{"compound": "stannite Cu2HgGeTe4", "method": "SevenNet-l3i5 (machine-learned potential)", "E_f [eV per atom]": -0.13}
{"compound": "hexagonal Hf6AlAs2", "space_group": "P-62m", "method": "r2SCAN+SOC", "remark": "doubtful: it includes the strain energy of another functional's geometry", "E_f [eV per atom]": -0.70}
{"compound": "Sc3Rh", "space_group": "Pnma", "method": "WC", "remark": "doubtful: it includes the strain energy of another functional's geometry", "E_f [eV per atom]": -0.54}
{"compound": "LiAlTe2", "space_group": "I-42d", "method": "PBEsol", "E_f [eV per atom]": -0.67}
{"compound": "cubic TaCoCuAl", "space_group": "F-43m", "method": "OFR2", "remark": "doubtful: it includes the strain energy of another functional's geometry", "E_f [eV per atom]": -0.29}
{"compound": "orthorhombic ordered Hg0.5Zn0.5S", "space_group": "Pmn2_1", "method": "MS1", "remark": "doubtful: it includes the strain energy of another functional's geometry", "E_f [eV per atom]": -0.44}
{"compound": "LaRh2SbAs", "space_group": "P4/nmm", "method": "vdW-DF-C09", "remark": "doubtful: it includes the strain energy of another functional's geometry", "E_f [eV per atom]": -0.87}
{"compound": "orthorhombic La2Rh2Au", "space_group": "Cmmm", "method": "BLYP", "remark": "doubtful: it includes the strain energy of another functional's geometry", "E_f [eV per atom]": -0.88}